Simulation summary

r2SCAN run on Ga4AgBa3 (Pmmn) finished: ΔHf = -0.42 eV/atom
r2SCAN+rVV10 run on C5H6CoO4 (P2/c) finished: Neel temperature = 11 K, magnetic transition temperature from mean-field theory (MFT) = 24 K, Curie–Weiss temperature = -24 K, bandwidth of the spin-wave dispersion = 4.1 meV, speed of the fastest magnons = 2.4 km s⁻¹, minimum spin-wave velocity = 0.44 km s⁻¹
r2SCAN run on NiY2N2 (I4/mmm) finished: real part of the relative permittivity at 633 nm = 1.5, ε2 at 633 nm = 5.7
r2SCAN run on V6NiSb (Pm-3) finished: V atomic magnetic moment μ(V) = 0.42 μ_B, Ni atomic magnetic moment μ(Ni) = 0.54 μ_B
r2SCAN run on SnAu2La2 (P4/mbm) finished: lightness in the CIE L*a*b* color space = 79, color coordinate a* = 0.00, b* coordinate in CIELAB colour space = 6, C*ab = 6
r2SCAN run on Au4YCa2Sr (R-3m) finished: mean Bader effective charge QB of Sr = 1.35 e, mean Bader effective charge QB of Ca = 1.38 e, mean Bader effective charge QB of Y = 1.74 e, mean Bader effective charge QB of Au = -1.46 e
r2SCAN run on cubic perovskite RbZnF3 (Pm-3m) finished: ⟨V_Bader⟩(Rb) = 21.4 Å^3, ⟨V_Bader⟩(Zn) = 8.6 Å^3, ⟨V_Bader⟩(F) = 13.1 Å^3
r2SCAN run on PtPdNi4 (Pmmm) finished: elastic modulus c44 = 106 GPa, elastic modulus c55 = 67.6 GPa, elastic modulus c66 = 124 GPa
r2SCAN shifted to the HSE06 gap run on CuYBaSeS2 (Cmcm) finished: long-wavelength refractive index = 2.43, optical dielectric constant = 5.90, refractive index n (λ = 589 nm) = 2.59, optical anisotropy Δn in the long-wavelength limit = 0.077, Δn(589 nm) = 0.091, E_onset (direct absorption, α = 1/μm) = 2.66 eV
r2SCAN run on CaBa14Na17N6 (P-1) finished: volume dependence of the magnetic moment, ∂ln m/∂ln V = 1.06, bulk modulus of elasticity = 8.7 GPa
r2SCAN+rVV10 run on C7H4CdN4O3 (P21/c) finished: mean Bader effective charge QB of Cd = 1.35 e, mean Bader effective charge QB of C = 1.02 e, mean Bader effective charge QB of O = -1.26 e, mean Bader effective charge QB of N = -1.31 e, mean Bader effective charge QB of H = 0.12 e
r2SCAN+rVV10 run on C14H8Cl2O2 (P2/c) finished: Pugh's ductility index (B/G) = 2.33, longitudinal sound velocity vL = 3.55 km s⁻¹, transverse speed of sound = 1.85 km s⁻¹, mean sound velocity vm = 2.07 km s⁻¹, Debye temperature TD = 280 K, minimum phonon thermal conductivity = 0.83 W m-1 K-1
r2SCAN run on AlGa5Sc2 (Pbam) finished: real part of the relative permittivity at 633 nm = -1.3, ε2 at 633 nm = 42
r2SCAN run on Ta2Co3Ir3 (Pmmm) finished: shear elastic modulus = 138 GPa, Young's modulus E = 352 GPa, Poisson coefficient = 0.28, volumetric mass density = 17 g/cm^3, bulk modulus of elasticity = 259 GPa, elastic anisotropy (universal index) = 0.87
r2SCAN+U+rVV10 run on PtMnI6 (P-31m) finished: magnetic moment = 0.00 μB/atom
r2SCAN run on Ga3Rh4La2 (Cmce) finished: density of states at the Fermi level = 0.40 per eV per atom